Q: What does DFT (r2SCAN) give for Ba2Ti4O9F2 (No. 12) (temperature: 300 K)?
A: The median free path (heat carriers) is 22 nm, the median speed (heat carriers) is 3.0 km/s and the median lifetime (heat carriers) is 7.1 ps.

Q: What does DFT (r2SCAN) give for cadmium phosphite (CdHPO3) (No. 148) (temperature: 600 K)?
A: The median free path (heat carriers) is 11 nm, the median speed (heat carriers) is 2.4 km/s and the median lifetime (heat carriers) is 4.1 ps.

Task: estimate the r2SCAN+rVV10 result for MgInGaTe4 (I-4) (at 600 K).
Answer: median free path (heat carriers) 33 nm, median speed (heat carriers) 1.6 km/s and median lifetime (heat carriers) 19 ps

Q: What does DFT (r2SCAN) give for YSi3N5 (No. 19) (temperature: 300 K)?
A: The median free path (heat carriers) is 43 nm, the median speed (heat carriers) is 3.9 km/s and the median lifetime (heat carriers) is 11 ps.